Calculated properties

formula; symmetry; system; functional; remark; result
Sn2Te6Ti; P-31m, trigonal; -; hybrid DFT (HSE06); -; electronic DOS in a window of about ±0.4 eV centered on the Fermi energy 0.613 states/eV per atom
GaSb2Y6; P-62m, hexagonal; -; PET-OMat-S (machine-learned potential); -; B_0 59 GPa
ordered Ta0.25Nb0.75Zn3; P-6m2, hexagonal; -; SevenNet-l3i5 (machine-learned potential); -; B_0 85 GPa
Mg4Pd2Sn5; P2/m, monoclinic; neutral interstitial Mg, simulation box of 33 atoms; hybrid DFT (HSE06); -; electronic DOS in a window of about ±0.4 eV centered on the Fermi energy 0.329 states/eV per atom
monoclinic NbTe2; C2/m; Na substituting for Nb (site 2 of 2), 1 in 9; PET-OMat-S (machine-learned potential); -; substitutional energy 1.7 eV
Ti2TaMoAl8; Pmm2; -; hybrid DFT (HSE06); -; electronic DOS in a window of about ±0.4 eV centered on the Fermi energy 0.385 states/eV per atom
Hf2NbS8Zr; P3m1, trigonal; N at the S position (site 1 of 8), 1 of 24 replaced; HSE06+D3(BJ); -; electronic DOS in a window of about ±0.4 eV centered on the Fermi energy 0.223 states/eV per atom
La4PdPSeS; P2/m; -; DFT (PBEsol); -; B_0 77 GPa
ordered InP0.5Sb0.5; Ima2, orthorhombic; -; r2SCAN+SOC; doubtful: it includes the strain energy of another functional's geometry; heat of formation -0.3 eV/atom
ordered In0.875Ga0.125Se; R3m, rhombohedral; 2D sheet, 2-layer stack; HISS; doubtful; IP 6.4 eV
LaP4ScY2; P2/m, monoclinic; -; DFT (r2SCAN); -; "lattice constant a 6.977 angstrom; cell parameter along the b axis 4.038 angstrom; c lattice constant 6.988 angstrom"
Al4Cu5Ni; Cm, monoclinic; neutral Al on the Cu site (next to 6 Al, 4 Cu and 2 Ni), simulation box of 30 atoms; AM05; -; electronic DOS in a window of about ±0.4 eV centered on the Fermi energy 0.290 states/eV per atom
B2 CuPd; -; Cd at the Cu position, 1 of 16 replaced; DFT (r2SCAN); -; "lattice constant a 2.997 angstrom; avg. dopant–NN distance (8 neighbors) 2.670 angstrom; ΔV_atom/V_atom 1.770 %"
HgIn4Te3; P2/c, monoclinic; neutral Hg on the In site (next to 2 Hg and 4 Te), simulation box of 32 atoms; hybrid DFT (HSE06); -; electronic DOS in a window of about ±0.4 eV centered on the Fermi energy 0.318 states/eV per atom
TaNb3Ni4Pt4; Pmm2; -; optB88-vdW; doubtful: it includes the strain energy of another functional's geometry; heat of formation -0.5 eV/atom
BiNbZr2; P4/mmm, tetragonal; (110) face, slab thickness = 10.4 Å; DFT (r2SCAN); -; surface energy 1.3 J m-2
AuSiY; P-6m2, hexagonal; -; MS1; doubtful: it includes the strain energy of another functional's geometry; heat of formation -0.9 eV/atom
AsCoTe; P213, cubic; (001) face, slab thickness = 8.9 Å; r2SCAN+rVV10; -; surface energy 1.1 J m-2
Al6Pd5; C2/m, monoclinic; -; vdW-DF3-opt1; doubtful: it includes the strain energy of another functional's geometry; heat of formation -0.8 eV/atom
CaMg8; I4/mmm, tetragonal; -; optPBE-vdW; -; electronic DOS in a window of about ±0.4 eV centered on the Fermi energy 0.495 states/eV per atom
MgMnO6Sc2; R-3, rhombohedral; (11-20) face, slab thickness = 10.5 Å; DFT (LDA); -; net spin moment 0.3 Bohr magnetons per atom
Se8VW3; Pmm2, orthorhombic; neutral W vacancy (site 3 of 3), simulation box of 24 atoms; LDA+SOC; -; "electronic DOS in a window of about ±0.4 eV centered on the Fermi energy 0.620 states/eV per atom; highest spin moment of any atom 0.003 Bohr magnetons"
CTiV2; Cmcm, orthorhombic; (010) face, slab thickness = 13.0 Å; rMS-RPBEl; doubtful: it includes the strain energy of another functional's geometry; surface energy 2.6 J m-2
Ag2Al2Co; I4mm, tetragonal; (100) face, slab thickness = 11.8 Å; DFT (PBEsol); -; net spin moment 0.1 Bohr magnetons per atom